Calculated properties

an optimally tuned hybrid (PBE-based) run on TiLi₈P₄ (P4₂mc, tetragonal) finished: computed lowest direct band gap minus fundamental band gap from the optimally tuned hybrid = 0.00 eV, optimally tuned short-range exact-exchange fraction = 19.7 %, second central moment of the Wannier function used in the tuning procedure = 3.16 Å²